First-principles data

Calculations on TaPt3 [#59] with r²SCAN yield a plasma energy of 3.8 eV, a root mean square Fermi speed of 0.42 ×10⁶ m/s, a states of both spins at Fermi level of 0.49 per eV per atom, an electron phonon coupling lambda of 0.44, a transport electron phonon coupling of 0.42 and a phonon energy below which half of the transport coupling lies of 13 meV.
Calculations on TiTaC2 [#123] with PBEsol + spin-orbit coupling yield a plasma energy of 6.2 eV, a root mean square Fermi speed of 0.73 ×10⁶ m/s, a coupling weighted logarithmic mean phonon energy of 36 meV, a coupling weighted root mean square phonon energy of 50 meV, a lambda times mean square phonon energy of 1200 meV² and a phonon energy below which half of lambda lies of 35 meV.
Calculations on C40 niobium disilicide with r²SCAN yield a plasma energy (a) of 3.1 eV and a plasma energy (c) of 4.0 eV. Experimentally, it has a plasma energy of 2 eV (in the basal plane, optical) and a plasma energy of 2.3 eV (along c, optical).
With r²SCAN, we obtain for SmIrIn2 [#63] a plasma energy of 4.1 eV, a root mean square Fermi speed of 0.51 ×10⁶ m/s, a states of both spins at Fermi level of 0.57 per eV per atom, an electron phonon coupling lambda of 0.49, a transport electron phonon coupling of 0.50 and a phonon energy below which half of the transport coupling lies of 9.4 meV.
Calculations on CaNi2Si [#194] with r²SCAN yield a plasma energy (a) of 6.6 eV and a plasma energy (c) of 2.7 eV.
With r²SCAN, we obtain for BaMg6Ag4 [#187] a plasma energy of 4.6 eV, a root mean square Fermi speed of 0.54 ×10⁶ m/s, a states of both spins at Fermi level of 0.64 per eV per atom, an electron phonon coupling lambda of 0.47, a transport electron phonon coupling of 0.45 and a phonon energy below which half of the transport coupling lies of 9.7 meV.
With r²SCAN, we obtain for CaCoSi [#129] a plasma energy of 3.8 eV, a root mean square Fermi speed of 0.49 ×10⁶ m/s, a states of both spins at Fermi level of 0.44 per eV per atom, an electron phonon coupling lambda of 0.27, a transport electron phonon coupling of 0.28 and a phonon energy below which half of the transport coupling lies of 20 meV.
With PBEsol + spin-orbit coupling, we obtain for TaW7 [#123] a plasma energy of 6.0 eV, a root mean square Fermi speed of 0.79 ×10⁶ m/s, a coupling weighted logarithmic mean phonon energy of 19 meV, a coupling weighted root mean square phonon energy of 20 meV, a lambda times mean square phonon energy of 78 meV² and a phonon energy below which half of lambda lies of 20 meV.
With r²SCAN, we obtain for ErNiAl4 [Cmcm] a plasma energy (a) of 5.3 eV, a plasma energy (b) of 2.9 eV and a plasma energy (c) of 4.8 eV.
Calculations on Y3GaSi3 [#44] with r²SCAN yield a plasma energy of 3.2 eV, a root mean square Fermi speed of 0.49 ×10⁶ m/s, a coupling weighted logarithmic mean phonon energy of 20 meV, a coupling weighted root mean square phonon energy of 25 meV, a lambda times mean square phonon energy of 160 meV² and a phonon energy below which half of lambda lies of 19 meV.
Calculations on YNiB4 [I4/mmm] with r²SCAN yield a plasma energy of 2.8 eV, a root mean square Fermi speed of 0.33 ×10⁶ m/s, a states of both spins at Fermi level of 0.27 per eV per atom, an electron phonon coupling lambda of 0.27, a transport electron phonon coupling of 0.28 and a phonon energy below which half of the transport coupling lies of 45 meV.
With PBEsol + spin-orbit coupling, we obtain for Sc3Ir2PdSn3 [#189] a plasma energy of 2.1 eV, a root mean square Fermi speed of 0.41 ×10⁶ m/s, a states of both spins at Fermi level of 0.19 per eV per atom, an electron phonon coupling lambda of 0.18, a transport electron phonon coupling of 0.24 and a phonon energy below which half of the transport coupling lies of 12 meV.